Computed values

Within BEEF-vdW, L21 MnCo2Al (110) (d_slab = 4.0 Å) is found to have a net moment of 1.08 μB/atom. rhombohedral KUF6 (11-20) in R-3 (d_slab = 3.8 Å) was studied in DFT-PBEsol, where its net moment equals 0.12 μB/atom. The (110) surface of Ti2FeIr in Fm-3m (8.5 Å film) was studied in DFT-r2SCAN (remark: doubtful), where its net moment equals 0.15 μB/atom. The (11-20) surface of KRhF6 in R-3m (3.8 Å film) was studied in TASK, where its net moment equals 0.25 μB/atom. tetragonal ScMnRuSi2 (100) in I-4m2 (d_slab = 3.9 Å) was studied in DFT-r2SCAN, where its net moment equals 0.86 μB/atom. Within DFT-PBEsol, tetragonal Fe2ZnAl (100) in I-4m2 (d_slab = 7.2 Å) is found to have a net moment of 1.10 μB/atom. monoclinic NaRuPb2O6 (001) in P21/c (d_slab = 16.1 Å) was studied in DFT (LDA), where its net moment equals 0.10 μB/atom. Within DFT (LDA), the (110) surface of TiCoNiCu in P4mm (4.2 Å film) (remark: doubtful) is found to have a net moment of 0.00 μB/atom. monoclinic TaCrMo4C4 in P2/m was studied in DFT-HSE06, where its net moment equals 0.22 μB/atom. monoclinic CoPdMnNi in C2/m was studied in DFT-HSE06, where its net moment equals 1.78 μB/atom. Ga3FeN4 in P-43m was studied in PBEsol+SOC (remark: not the ground state), where its net moment equals 0.62 μB/atom. Within DFT-r2SCAN, rhombohedral CoNiCu6 in R3m is found to have a net moment of 0.31 μB/atom. Co2ZnAl3 in P4/mmm was studied in DFT-HSE06, where its net moment equals 0.22 μB/atom. Within DFT-r2SCAN, trigonal Co3PtNi2 (11-20) in P3m1 (d_slab = 3.8 Å) is found to have a net moment of 1.34 μB/atom. Within DFT-PBEsol, TaTi3Cu6Ga2 in Cm (remark: doubtful: it relaxed to a cell whose proportions differ from the given one's by over 8%) is found to have a net moment of 0.16 μB/atom. tetragonal Zr5Fe4Rh (110) in P4/mmm (d_slab = 8.9 Å) was studied in DFT-r2SCAN, where its net moment equals 0.40 μB/atom. orthorhombic RuIrCo4 (010) in Amm2 (d_slab = 6.5 Å) was studied in DFT-r2SCAN, where its net moment equals 1.42 μB/atom. monoclinic Ru3Co3Ni2Al4 (100) in P2/m (d_slab = 12.1 Å) was studied in DFT-HSE06, where its net moment equals 0.53 μB/atom. The (100) surface of Fe2Pd8Au in C2/m (13.2 Å film) was studied in DFT-r2SCAN, where its net moment equals 0.86 μB/atom. monoclinic Fe2Co3Pt4 (001) in C2/m (d_slab = 22.5 Å) was studied in DFT-PBEsol, where its net moment equals 1.40 μB/atom. tetragonal RbKMn2F6 in I-42m was studied in LDA+U (remark: not the ground state), where its net moment equals 1.00 μB/atom. A 2D sheet of orthorhombic Cr2Te2BrI in Pmm2 (1-layer) was studied in r2SCAN+D3(BJ), where its net moment equals 1.02 μB/atom. monoclinic V4Pd4Ag3Au in C2 was studied in DFT-r2SCAN (remark: doubtful), where its net moment equals 0.25 μB/atom. Within DFT-PBEsol, trigonal Mn2PtNi9 in P-3m1 is found to have a net moment of 0.98 μB/atom.